We ran r2SCAN+rVV10 on In$_4$Br$_3$F (#31) and found that its energy above the convex hull is 56 meV/atom, its cohesive energy of the solid is 2.96 eV/atom and its calculated density is 5.10 g/cm³.
We ran r2SCAN on In$_2$Sn$_5$ (#71) and found that its CIELAB lightness L* is 94, its CIELAB a* (+ red, − green) is 0.00, its colour coordinate b* is 0.00 and its CIELAB chroma C* is 0.00.
We ran r2SCAN+U+rVV10 shifted to the HSE06 gap on 1T-VCl$_2$ and found that its long-wavelength refractive index is 1.87, its ε$_∞$ is 3.51, its index of refraction n for 589 nm light is 1.91, its long-wavelength birefringence is 0.077, its Δn(589 nm) is 0.086 and its Abbe no. is 37.
We ran r2SCAN+rVV10 on KGa2UCl8 (P2/m) and found that its volume is 31.8 Å³/atom.